First-principles data

a vacancy of O at the 180° domain wall on (010) in polar orthorhombic (Pca21) HfO2, with the tetragonal pattern reversed and the polar layers in register, which is locally Pbca, charge 0, defect at (0.25, 0.75, 0.25) of the non-polar parent's cell, 3-fold O site, one defect per 53 Å² of wall
functional: LDA on r²SCAN+rVV10 geometries
remark: not checked against measurements
trapping energy of the defect at the domain wall, positive if attractive: 0.016 eV
abs(ΔE) between the two domains: 0.001 eV

scandium substituted on the hafnium site at the 180° domain wall on (100) in ferroelectric Pca2_1 Hf0.5Zr0.5O2, with the tetragonal pattern reversed and the polar layers in register, cations ordered in planes that alternate along c, charge -1, defect at (0, 0, 0) of the non-polar parent's cell, one defect per 51 Å² of wall
functional: r²SCAN+rVV10
remark: not checked against measurements; uncorrected for its images' field, which can attract the wall
trapping energy of the defect at the domain wall, positive if attractive: 0.051 eV
abs(ΔE) between the two domains: 0.004 eV

paired Y_Hf and V_O at the 180° DW on (100) in o-Hf0.5Zr0.5O2 (Pca2_1), tetragonal distortion pattern reversed, polar layers aligned, cation layers alternating along c, charge state +1, defect pair at (0, 0, 0) and (0.25, -0.25, 0.25) in the nonpolar parent cell, 3-fold coordinated O site, wall area 51 Å² per pair
functional: r²SCAN+rVV10
remark: not checked against measurements; the wall slides freely from some places; uncorrected for its images' field, which can attract the wall
trapping energy of the defect at the domain wall, positive if attractive: 1.267 eV

O vacancy at the 180° domain wall on (21-30) in wurtzite ZnO, IDB* inversion domain boundary, kinks every 2½ unit cells, wall step by motion of these kinks, defect charge +2, 1 defect per 89 Å² of wall
functional: LDA on r²SCAN+rVV10 geometries
remark: not checked against measurements; uncorrected for its images' field, which can attract the wall
trapping energy of the defect at the domain wall, positive if attractive: 0.257 eV
abs(ΔE) between the two domains: 0.000 eV

Hf-for-Al substitution at the (21-30) 180° domain wall of wurtzite-structure AlN, IDB* inversion domain boundary, kinks every 2½ unit cells, wall step by motion of these kinks, defect charge +1, 1 defect per 123 Å² of wall
functional: r²SCAN+rVV10
remark: not checked against measurements; uncorrected for its images' field, which can attract the wall
trapping energy of the defect at the domain wall, positive if attractive: 0.039 eV
abs(ΔE) between the two domains: 0.000 eV

Si in place of Zr at the 180° domain wall on (010) in polar orthorhombic (Pca21) ZrO2, with the tetragonal pattern reversed and the polar layers in register, which is locally Pbca, charge 0, defect at (0, 0, 0) of the non-polar parent's cell, one defect per 54 Å² of wall
functional: r²SCAN on r²SCAN+rVV10 geometries
remark: not checked against measurements
trapping energy of the defect at the domain wall, positive if attractive: 0.013 eV
abs(ΔE) between the two domains: 0.001 eV

Al in place of Hf paired with a vacancy of O at the 180° domain wall on (100) in polar orthorhombic (Pca21) Hf0.5Zr0.5O2, with the tetragonal pattern reversed and the polar layers in register, cations ordered in planes that alternate along c, charge +1, defect at (0, 0, 0) and (-0.25, -0.25, 0.25) of the non-polar parent's cell, 3-fold O site, one defect per 51 Å² of wall
functional: LDA on r²SCAN+rVV10 geometries
remark: not checked against measurements; the wall slides freely from some places; uncorrected for its images' field, which can attract the wall
trapping energy of the defect at the domain wall, positive if attractive: 0.739 eV

nitrogen substituted on the oxygen site at the 180° domain wall on (010) in ferroelectric Pca2_1 Hf0.5Zr0.5O2, with the tetragonal pattern reversed and the polar layers in register, which is locally Pbca, cations ordered in planes that alternate along c, charge -1, defect at (0.25, 0.25, 0.25) of the non-polar parent's cell, 4-fold O site, one defect per 53 Å² of wall
functional: r²SCAN+rVV10
remark: not checked against measurements; uncorrected for its images' field, which can attract the wall
trapping energy of the defect at the domain wall, positive if attractive: 0.010 eV
abs(ΔE) between the two domains: 0.004 eV

vacancy of O at the 180° domain wall on (11-20) in R3c LiNbO3, Y wall, defect charge +2, fractional position (0.875, 0.25, 0.625) in the non-polar parent's rhombohedral cell, areal density one defect per 82 Å²
functional: r²SCAN+rVV10
remark: not checked against measurements; uncorrected for its images' field, which can attract the wall
trapping energy of the defect at the domain wall, positive if attractive: 0.145 eV
abs(ΔE) between the two domains: 0.000 eV

proton attached to N at the 180° (21-30) domain boundary in wurtzite-type AlN, IDB* inversion domain boundary, kinks every 2½ unit cells, wall step by motion of these kinks, defect charge +1, 1 defect per 82 Å² of wall
functional: r²SCAN+rVV10
remark: not checked against measurements; the defect partly reverses its neighbours; uncorrected for its images' field, which can attract the wall
trapping energy of the defect at the domain wall, positive if attractive: 0.550 eV
abs(ΔE) between the two domains: 0.000 eV

O-for-N substitution at the (10-10) 180° domain wall of wurtzite-structure AlN, defect of charge +1 at the zigzag IDB*, one per 92 Å² of wall, crystal biaxially strained by -2% in the basal plane
functional: HSE06 on r²SCAN+rVV10 geometries
remark: not checked against measurements; uncorrected for its images' field, which can attract the wall
trapping energy of the defect at the domain wall, positive if attractive: 0.159 eV
abs(ΔE) between the two domains: 0.000 eV

paired Al_Zr and V_O at the 180° DW on (100) in o-ZrO2 (Pca2_1), with the tetragonal pattern reversed and the polar layers in register, charge +1, defect at (0, 0, 0) and (-0.25, -0.25, 0.25) of the non-polar parent's cell, 3-fold O site, one defect per 51 Å² of wall
functional: HSE06 on r²SCAN+rVV10 geometries
remark: not checked against measurements; the wall slides freely from some places; uncorrected for its images' field, which can attract the wall
trapping energy of the defect at the domain wall, positive if attractive: 0.625 eV